First-principles data

Crystal  Space group  Case  Theory  Remark  Result
InNbS4  R-3m  at 20 GPa  DFT (LDA)  doubtful  D(E) averaged from about 0.2 eV below to about 0.2 eV above EF 0.361 states/eV per atom
B1 vanadium monocarbide  -  biaxial ε∥ = -1%, (001) plane  rev-vdW-DF2  -  D(E) averaged from about 0.2 eV below to about 0.2 eV above EF 0.549 states/eV per atom; average electron speed at the Fermi level 4.769 10⁵ m/s; strain energy Es 4.286 meV atom⁻¹; mean biaxial stress (tension positive) -8.003 GPa
MnCoPdNi  Pmm2  -1% biaxial strain in the (010) plane  DFT (LDA)  -  D(E) averaged from about 0.2 eV below to about 0.2 eV above EF 1.246 states/eV per atom; average electron speed at the Fermi level 2.022 10⁵ m/s; DOS spin polarization near EF -9.38 %; largest atomic spin magnetic moment 2.901 Bohr magnetons
PtSe2TaTe2  P2/m, monoclinic  -  DFT-PBE  -  D(E) averaged from about 0.2 eV below to about 0.2 eV above EF 0.600 states/eV per atom
Al4Tb  Imma, orthorhombic  biaxial ε∥ = -3%, (001) plane  DFT-PBEsol  -  D(E) averaged from about 0.2 eV below to about 0.2 eV above EF 1.551 states/eV per atom; DOS spin polarization near EF -85.80 %; largest atomic spin magnetic moment 5.910 Bohr magnetons; strain energy Es 16.37 meV atom⁻¹; mean biaxial stress (tension positive) -5.085 GPa
InH2F  P4/mmm  -  DFT-PBE  -  D(E) averaged from about 0.2 eV below to about 0.2 eV above EF 0.070 states/eV per atom
Sn5Si3  P3m1  +1.5% biaxial strain in the (0001) plane, other dimensions held  DFT-PBEsol  -  D(E) averaged from about 0.2 eV below to about 0.2 eV above EF 0.144 states/eV per atom; strain energy Es 4.034 meV atom⁻¹; mean biaxial stress (tension positive) 1.605 GPa
GePd4Si3  Pm, monoclinic  (010) plane strained biaxially by -3%, remaining dimensions unchanged  LAK  -  D(E) averaged from about 0.2 eV below to about 0.2 eV above EF 0.207 states/eV per atom
AlBSb2  R3m, rhombohedral  -  DFT-PBEsol  -  D(E) averaged from about 0.2 eV below to about 0.2 eV above EF 0.078 states/eV per atom
ZrVSe2Te2  Pm  +2.25% shear strain between [010] and [001]  DFT (LDA)  -  D(E) averaged from about 0.2 eV below to about 0.2 eV above EF 0.575 states/eV per atom; DOS spin polarization near EF 57.40 %; largest atomic spin magnetic moment 1.537 Bohr magnetons
TaSn2S3Se3  P3m1  at 0.5 GPa  DFT (r2SCAN)  -  D(E) averaged from about 0.2 eV below to about 0.2 eV above EF 0.230 states/eV per atom
MnV3  Cmmm, orthorhombic  [001] axis strained uniaxially by +1.2%  DFT (r2SCAN)  -  D(E) averaged from about 0.2 eV below to about 0.2 eV above EF 0.943 states/eV per atom
GeSi3C3Sn  Pm  -  rSCAN  -  D(E) averaged from about 0.2 eV below to about 0.2 eV above EF 0.081 states/eV per atom
AsGa2InSb2  I-4m2, tetragonal  +3% shear deformation between [001] and [110]  DFT-PBEsol  -  D(E) averaged from about 0.2 eV below to about 0.2 eV above EF 0.385 states/eV per atom; shear stress σs 0.647 GPa
Ba2HgMnO4  P4/mmm, tetragonal  -  RPBE+U  -  D(E) averaged from about 0.2 eV below to about 0.2 eV above EF 0.145 states/eV per atom; DOS spin polarization near EF 81.94 %; largest atomic spin magnetic moment 3.118 Bohr magnetons
NSiVZr  R3m, rhombohedral  -  DFT (r2SCAN)  -  D(E) averaged from about 0.2 eV below to about 0.2 eV above EF 0.544 states/eV per atom; average electron speed at the Fermi level 3.183 10⁵ m/s
F2Fe2OS2Sr2  I4/mmm, tetragonal  spin-restricted  DFT-PBE  -  D(E) averaged from about 0.2 eV below to about 0.2 eV above EF 1.116 states/eV per atom; total energy with respect to the ferromagnetically initialised solution 727.6 meV per Fe atom
Ag6GaSb  P-6m2  -  LDA+SOC  -  D(E) averaged from about 0.2 eV below to about 0.2 eV above EF 0.286 states/eV per atom
Al4Co2Pt  Cm, monoclinic  cell parameters taken from Co2NiAl4  DFT-PBEsol  -  D(E) averaged from about 0.2 eV below to about 0.2 eV above EF 0.501 states/eV per atom; DOS spin polarization near EF -11.32 %; largest atomic spin magnetic moment 0.343 Bohr magnetons
AlGa3N3P  P3m1, trigonal  -  DFT-PBE  -  D(E) averaged from about 0.2 eV below to about 0.2 eV above EF 0.059 states/eV per atom
Au3Bi2Ga3  Pmm2, orthorhombic  -  DFT-PBEsol  -  D(E) averaged from about 0.2 eV below to about 0.2 eV above EF 0.443 states/eV per atom
CPbSnTa  Pmm2, orthorhombic  under 10 GPa  DFT-PBE  -  D(E) averaged from about 0.2 eV below to about 0.2 eV above EF 0.585 states/eV per atom; average electron speed at the Fermi level 4.313 10⁵ m/s
nickel monosilicide  Pmmn, orthorhombic  [010] axis strained uniaxially by -1.2%  DFT-PBE  -  D(E) averaged from about 0.2 eV below to about 0.2 eV above EF 0.295 states/eV per atom; average electron speed at the Fermi level 5.570 10⁵ m/s; strain energy Es 0.060 meV atom⁻¹; uniaxial stress (tension positive) -0.243 GPa
Li2TaNbSe6  R-3  -  DFT-PBE  doubtful  D(E) averaged from about 0.2 eV below to about 0.2 eV above EF 0.131 states/eV per atom